Calculated properties

When a C atom (bonded to 3 H and N; one of 8 alike) of intact adsorbed Zr(NMe2)4 on hydroxylated α-Al2O3(0001) slab carrying 15.3 bridging OH groups per square nanometer of surface (adsorbate coverage of 0.73 per nm²) is calculated with HSE06 ΔSCF on r²SCAN+rVV10 geometries (remark: its lab check passed, but had no case like this), the core-level C 1s binding energy (from the vacuum level of the adsorbate-free surface, calibrated to one measured line) is 289.69 eV.

We ran binary-encounter-Bethe (BEB) theory on Hartree-Fock orbitals with an ωB97M-V threshold on gaseous SiH(NH2)2 (name: diamidohydridosilicon) (remark: not checked against measurements) and found that its total electron-impact ionization cross section at 8 eV is 0.162 Å², its total electron-impact ionization cross section at 10 eV is 0.530 Å², its total electron-impact ionization cross section at 12 eV is 0.974 Å², its total electron-impact ionization cross section at 15 eV is 1.94 Å², its total electron-impact ionization cross section at 20 eV is 3.73 Å² and its total electron-impact ionization cross section at 30 eV is 6.41 Å².

We ran DD-PBE0 on a substitutional nitrogen impurity (N_O) in amorphous InGaZnO4 (O site, original bond lengths Ga–O 1.86 Å, In–O 2.17 Å, Zn–O 2.18 and 2.19 Å) (remark: a learned potential made the glass; not checked against measurements, and a related check on crystals missed; a single hole may be bound too weakly; one site in one model) and found that its transition level below conduction band (+1/0) is 0.84 eV, its transition level below conduction band (0/-1) is 1.05 eV, its transition level above valence band (+1/0) is 2.69 eV and its transition level above valence band (0/-1) is 2.47 eV.

We ran scalar-relativistic CCSD(T) on an isolated Co⁰–Pb⁰ atom pair (lowest state found, impact parameter b = 0, vs. Ecm) (remark: not checked against measurements; lacks spin-orbit coupling, which matters here) and found that its distance of closest approach (at 30 eV) is 1.419 Å and its distance of closest approach (at 100 eV) is 1.148 Å.

When the reaction SbH3(g) → SbH2* + H* (dissociative adsorption) at the two atoms of one dimer (bare Si and bare Si) on clean silicon (001) surface with a 2×1 reconstruction (in-plane supercell area 2.36 nm²) is calculated with r²SCAN+rVV10 (remark: not checked against measurements), the adsorption energy before reaction (negative if bound) is -0.96 eV and the reaction energy (from the separated reactants to the product) is -2.68 eV.

We ran RPBE on rescaled r²SCAN geometries on a free-standing 0.64 nm thick (0001) film of Ru (ruthenium metal) (P6_3/mmc) (3-atomic-layer slab, ordered N adsorption on the top side at a coverage of 7.9 × 10¹⁴ atoms/cm²) (remark: this method missed its lab check on elements' work functions) and found that its work function (mean of the top and bottom faces) is 5.27 eV.

We ran LDA on r²SCAN geometries on the coherent twin boundary on (10-12) in Be (P63/mmc) (remark: not checked against measurements) and found that its fault energy is 743 mJ/m².

When Pca2₁ HfO2 with Zr on 75% of cation sites, the dopants filling neighbouring cation planes one after another along a (Zr24Hf8O64 cell relaxed to zero stress, spatially uniform P reversal passing through the tetragonal configuration) is calculated with DFT-LDA (remark: not checked against measurements), the switching barrier is 47.2 meV per formula unit, the energy of the reversed state relative to the start, with the dopants left in place is 0.1 meV per formula unit and the spontaneous polarization (half the charge switched along c) is 56.6 μC/cm².

We ran LAK on r²SCAN geometries on an O atom (bonded to 1 In and 3 Zn; 2.91 Å from the defect) at an O vacancy holding two H (charge +2; as one H on metal and a hydroxyl; the missing O was bonded to 1 In and 3 Zn; nearest metals Zn at 1.9 Å, Zn at 1.9 Å, In at 2.4 Å, Zn at 2.5 Å and Zn at 3.0 Å) in amorphous In-Zn oxide (In:Zn = 1:3) (remark: such values missed their lab check; a learned potential made the glass) and found that its quadrupole coupling C_Q of ¹⁷O is -1.29 MHz.

When the reaction Si-H* + Hf(NMe2)4 → Si-NMe2* + HfH(NMe2)3 (Hf(NMe2)4 = tetrakis(dimethylamido)hafnium) on Si0.5Ge0.5(100)-(2×1) slab with one H adsorbed on each atom of the surface dimers (in-plane cell area 1.22 nm²) is calculated with r²SCAN+rVV10 (remark: not checked against measurements; one random arrangement of the alloy), the reaction energy (from the separated reactants to the separated products) is 0.38 eV.

We ran HSE06 on r²SCAN geometries on a Ga atom (bonded to 4 O; 2.56 Å from the defect) at interstitial H (charge +1; as a hydroxyl; nearest metals In at 2.4 Å, In at 2.5 Å, Ga at 2.6 Å, In at 2.8 Å and In at 3.0 Å) in amorphous oxide with a metal composition of In:Ga:Zn = 2:1:1 (remark: such values missed their lab check; a learned potential made the glass) and found that its quadrupole coupling C_Q of ⁷¹Ga is -17.9 MHz.

When *AlH(CH3)2I + *TiI3 → *Al(CH3)2I + *TiHI3 on Al-terminated Al3Ti(110) is calculated with harmonic transition-state theory on optB88-vdW//rev-vdW-DF2 (remark: the same calculation in rev-vdW-DF2 missed its lab check on barriers; a bond is so stretched that an adsorbate may be little more than its pieces; the saddle is only one stage's, and another may be higher; the barrier may be far too high, as the path may not begin at the reactant's lowest pose; DFT didn't follow the whole path), the log10 of the forward rate constant in s⁻¹ (200 °C, per site at unit coverages) is 8.3, the log10 of the forward rate constant in s⁻¹ (300 °C, per site at unit coverages) is 9.0 and the log10 of the forward rate constant in s⁻¹ (400 °C, per site at unit coverages) is 9.5.

When dichlorobis(cyclopentadienyl)hafnium adsorbed on a full inhibitor layer of acetylacetone (enol) (bound by Hacac + OH* → C5H7O2* + H2O; 3.3 per nm²), less one molecule per cell, on amorphous HfO2 surface with an OH density of 6.7 nm⁻² (surface cell area 1.19 nm², p = 10 Pa) is calculated with transition-state theory on optB88-vdW//r²SCAN+rVV10 (remark: not checked against measurements; one patch of a glass that a learned potential made; with estimated vibrations), the log10 of the equilibrium fractional coverage by the intact molecule, ignoring reactions (250 °C) is -6.5.

When a surface O atom (bonded to H and Si, and to Zn of the adsorbate; 0.1 Å below the adsorbate-free surface's top heavy atom) beside the adsorbed product of the step Zn-O-H* + Hf(NMe2)4 → Zn-O-Hf(NMe2)3* + HNMe2 (earlier: ZnMe2 binds at O-H and loses Me as CH4, then H2O replaces the grafted group's Me with OH, releasing CH4) on hydroxylated α-cristobalite SiO2(101) (single silanols, 4.9 OH/nm²) (adsorbate coverage of 0.61 per nm²) is calculated with r²SCAN ΔSCF on r²SCAN+rVV10 geometries (remark: its lab check passed, but had no case like this; the product may have lower forms), the core-level O 1s binding energy (from the vacuum level of the adsorbate-free surface, calibrated to one measured line) is 539.21 eV, the core-level O 1s binding-energy shift (relative to the substrate's own line) is 1.24 eV, the initial-state part of the O 1s shift (relative to the substrate's own line) is 1.19 eV and the final-state (screening) part of the O 1s shift (relative to the substrate's own line) is 0.05 eV.

We ran r2SCAN meta-GGA on wurtzite AlN with Ca on 25% of the cation sites and Si on 25% of the cation sites (stress-free, one quasi-random Al24Ca12Si12N48 cell) and found that its longitudinal sound speed along c at open circuit is 8.96 km/s.

We ran PBEsol ΔSCF on r²SCAN+rVV10 geometries on a C atom (in C8H22MoN4; bonded to 2 H and N, and to 3 W of the surface; one of 2 alike) of reacted Mo(NMe2)4 (split into C8H22MoN4 (on W) and 2 × H (on W)) on bare (110)-oriented tungsten surface (adsorbate coverage of 0.88 per nm²) (remark: its lab check passed, but had no case like this; other products may be lower) and found that its core-level C 1s binding energy (from the Fermi level, calibrated to one measured line) is 285.22 eV.

When the asymmetric 43.1° grain boundary (3 -15 5)/(13 -9 3) (Σ37) in CsCl-type RuAl is calculated with r²SCAN + Landauer transport (remark: this method missed its lab check on pure metals' clean boundaries), the specific resistance is 1.61 fΩ m², the mean electron reflection probability (incident from the (3 -15 5) grain) is 67.8 %, the mean electron reflection probability (incident from the (13 -9 3) grain) is 68.7 % and the Landauer conductance per area is 0.4233 ×10¹⁵ S/m².

We ran rev-vdW-DF2//PBE0-D3(BJ) on the gas-phase reaction SiH3OCH(CH3)2 → CH3C(CH3)O + SiH4 (remark: the same calculation in ωB97M-V missed its lab check on main-group barriers) and found that its activation enthalpy at 298 K (one step) is 254.1 kJ/mol.

When the reaction [C6H4N3]* + HfCl4 → Cl* + [C6H4N3]HfCl3 at a full inhibitor layer of benzotriazole (bound by benzotriazole + NH2* → C6H4N3* + NH3; 3.4 per nm²) on amorphous Si3N4 with 4.3 NH2 and 4.3 NH per nm² (1.16 nm² cell) is calculated with r²SCAN+rVV10 (remark: not checked against measurements; its edge-sharing tetrahedra may be unusually reactive; one patch of a glass that a learned potential made; the slab has a lower form), the transition-state energy (relative to the separated reactants) is 1.25 eV, the activation barrier (from the adsorbed state) is 1.90 eV, the reaction energy (from the separated reactants to the adsorbed products) is -0.24 eV and the reaction energy (from the separated reactants to the separated products) is 0.28 eV.

When iron substituting for gallium in monoclinic gallia (octahedral Ga site, charge +2, 3 unpaired electrons, no free-carrier scattering, averaged over directions) is calculated with r²SCAN + T-matrix and Boltzmann transport (remark: this method missed its lab check on dopants that give free carriers; the defect's scattering is probably a little low; leaves out scattering by the defect's spin or reorientation; the change in the bonds probably reaches beyond the atoms calculated), the threshold defect concentration (lowering the lattice thermal conductivity at 300 K by 10%) is 7.6e+19 cm⁻³.

We ran transition-state theory on r²SCAN+rVV10 on the reaction O-[C6H11]* + HfCl4 → O-HfCl3* + [C6H11]Cl at a full inhibitor layer of 3-hexyne (bound by hexyne + H* → C6H11*; 2.7 per nm²) on amorphous TiO2 surface with an OH density of 4.1 nm⁻² (surface cell area 1.46 nm², p = 10 Pa) (remark: not checked against measurements; an unconfirmed saddle; one patch of a glass that a learned potential made; with estimated vibrations) and found that its log10 of the net rate per site in s⁻¹, ignoring competing reactions (150 °C) is -11.5, its log10 of the net rate per site in s⁻¹, ignoring competing reactions (250 °C) is -6.8 and its log10 of the net rate per site in s⁻¹, ignoring competing reactions (350 °C) is -3.6.

We ran optB88-vdW//r²SCAN+rVV10 on the reaction [C2H6N]* + Ru(EtCp)(dmpd) → dmpd* + [C2H6N]Ru(EtCp) (Ru(EtCp)(dmpd) = (2,4-dimethylpentadienyl)(ethylcyclopentadienyl)ruthenium) at a full inhibitor layer of bis(dimethylamino)dimethylsilane (bound by SiMe2(NMe2)2 → SiC4H12N* + C2H6N*; 1.1 per nm²) on bare TiN(100) surface (in-plane cell area 1.78 nm²) (remark: not checked against measurements; a higher saddle may lie on the way; a structure isn't fully relaxed; from a constrained structure, not a true saddle; its electronic state is in doubt; the true top may be higher) and found that its activation barrier (from the adsorbed state) is 3.83 eV.

When the aqueous-phase ligand substitution step [TiF(OH)(H2O)4]²⁺ + HF ⇄ [TiF2(H2O)4]²⁺ + H2O is calculated with DLPNO-CCSD(T)/CBS//B3LYP-D4 plus ωB97M-V/SMD solvation with no outer waters (remark: not checked against measurements, and ωB97M-V/SMD's mean absolute error on binding constants is 8.1 log units), the log10 of the equilibrium constant at 25 °C is 0.7.

We ran PBE0-D3(BJ)/SMD//B3LYP-D4 on the aqueous cleavage of the Si-Si bond of SiH2(OH)-SiH2PH2 (a cluster model of phosphorus-doped silicon) by HF2⁻ (3 extra explicit H2O, [etchant] = 1 M, associative pathway) (remark: this method missed its lab check; the change with temperature is unreliable) and found that its log10 of the Eyring rate per bond in s⁻¹ (80 °C, 1 mol/L of etchant) is 1.1.